CHCHC(O)CHC* → CCHC(O)CHC* + H* on Ru(0001) / optB88-vdW//rev-vdW-DF2 (remark: the same calculation in rev-vdW-DF2 missed its lab check) / forward barrier Ea,fwd, referenced to the adsorbed reactant: 0.30 eV
reaction MoCpN(CO)2* → MoCp(CO)2* + N* on Mo(110) / rev-vdW-DF2 (remark: this method missed its lab check; the saddle has no imaginary mode on a rigid slab) / forward barrier Ea,fwd, referenced to the adsorbed reactant: 0.93 eV